Ag4Te3S8 [R-3m] was studied in DFT-r2SCAN, where its theoretical density equals 5.09 g/cm^3. orthorhombic NiPdPt [Cmcm] was studied in DFT-r2SCAN, where its theoretical density equals 14.4 g/cm^3. Within DFT-r2SCAN, AgGa2O2(PO4) [C2/c] is found to have a theoretical density of 4.90 g/cm^3. Within r2SCAN+rVV10, orthorhombic Pb3SnTe4 [Pmn2_1] is found to have a theoretical density of 6.55 g/cm^3. Y2CuAu4Al3 [P-4m2] was studied in DFT-r2SCAN, where its theoretical density equals 9.58 g/cm^3. ScCo2In [Pmma] was studied in DFT-r2SCAN, where its theoretical density equals 6.96 g/cm^3. orthorhombic Ca3SiO [Imma] was studied in DFT-r2SCAN, where its theoretical density equals 2.63 g/cm^3. Within r2SCAN+U, orthorhombic Sc3MoO7 [C222_1] is found to have a theoretical density of 4.54 g/cm^3. orthorhombic In3Te [Imm2] was studied in r2SCAN+rVV10, where its theoretical density equals 6.79 g/cm^3. Within r2SCAN+rVV10, hexagonal BaSnSeS [P6_3mc] (remark: elastically unstable) is found to have a theoretical density of 4.61 g/cm^3. Within DFT-r2SCAN, rhombohedral Hf3Rh4Ag [R-3m] (remark: elastically unstable) is found to have a theoretical density of 13.2 g/cm^3. orthorhombic Mg6NiCu [Amm2] was studied in DFT-r2SCAN, where its theoretical density equals 3.08 g/cm^3.